Calculated properties

We ran rev-vdW-DF2 on MgYScIn (F-43m) and found that its calculated electronic band gap is 0.0 eV. We ran MACE-MPA-0 (machine-learned potential) on InGaAl2Sb4 (Cm) and found that its bulk modulus B is 48 GPa. We ran r2SCAN meta-GGA on W3MoCo2 (Fmm2) and found that its density of electronic states g(E) within roughly 0.2 eV on either side of the Fermi level is 0.819 states/eV per atom, its free-carrier plasma energy averaged over all directions is 3.618 eV and its orientationally averaged ρλ figure of merit is 11.13 10⁻¹⁶ Ω m². We ran HSE06 hybrid DFT on TaRh2Al3 (P4mm) (using the TaAg2Al3 cell parameters) (remark: doubtful: a control may not isolate what it is meant to, or may not be quite as described) and found that its density of electronic states g(E) within roughly 0.2 eV on either side of the Fermi level is 0.348 states/eV per atom.